Simulation summary

Hf6Co4Cu5Au in Amm2 / r2SCAN+rVV10 (remark: doubtful: it includes the strain energy of another functional's geometry) / alloy formation enthalpy from the P-62m parent compounds Hf3Co2Au3 and Hf3Co2Cu3: -3.526 meV/atom